DFT results

Q: What does PBEsol give for orthorhombic zirconium molybdenum platinum silicide Zr₃MoPt₂Si₃ (space group Amm2, No. 38) (remark: without LO-TO splitting)?
A: The highest zone-center phonon is 372 cm⁻¹.

Q: What does PBEsol give for BeCd3SeTe3 (space group Pmm2) (remark: without LO-TO splitting)?
A: The highest zone-center phonon is 421 cm⁻¹.

Q: What does r²SCAN give for monoclinic Pb₄GeSn₃ (space group Cm, No. 8)?
A: The formation energy is 0.15 eV per atom.

Q: What does r²SCAN give for Mg2Pd3Sn (space group P-3m1)?
A: The phonon-limited resistivity at 300 K is 8.5 μΩ cm.

Task: estimate the r²SCAN result for trigonal intermetallic Ba₂SrCd₂ (space group P-3m1, No. 164).
Answer: density of states within about 0.2 eV of the Fermi level 1.126 states/eV per atom, Drude plasma energy (mean over directions) 2.769 eV, Drude plasma energy (in the basal plane) 2.461 eV, Drude plasma energy (along c) 3.301 eV, resistivity times mean free path, ρλ (mean over directions) 22.79 10⁻¹⁶ Ω m² and resistivity times mean free path, ρλ (in the basal plane) 27.28 10⁻¹⁶ Ω m²

Task: estimate the PET-OMat-S+D3(BJ) (machine-learned potential) result for tetragonal Zn₃Se₂Te (space group I-4m2, No. 119).
Answer: shear modulus (Hill average) 24.30 GPa, Young's modulus (Hill average) 63.85 GPa, elastic constant C11 98.80 GPa, elastic constant C12 26.73 GPa, elastic constant C13 47.12 GPa and elastic constant C33 74.71 GPa

Task: estimate the r²SCAN result for tetragonal zirconium titanium aluminum boride ZrTi₂AlB (space group P4/mmm, No. 123).
Answer: density 4.429 g/cm³, mean distance to the nearest neighbour 2.354 Å, lattice constant a 4.302 Å, lattice constant c 4.553 Å and mean distance from the Zr site to its 2 nearest neighbours 2.277 Å

Task: estimate the DD-RSH-CAM result for tetragonal Ga₂SiSe (space group I-42d, No. 122) (on the lattice of Ga2SiTe).
Answer: calculated smallest direct gap 1.133 eV